Simulation summary

Within PBEsol, Ga_In in L12 Ag3In (substitution level 1/8) is found to have a substitutional energy of 0.18 eV.

Within PBEsol, Ca3Sb2P in P63 is found to have a ΔEf of -0.94 eV atom⁻¹.

Within BEEF-vdW, monoclinic AuAgPd2In2 in Cm, no. 8 is found to have a mean atomic volume of 18.6 Å^3/atom.

trigonal Pd2CuAl3 in P-3m1, no. 164 was studied in PBEsol (remark: without LO-TO splitting), where its highest optical phonon frequency at Γ equals 296 cm⁻¹.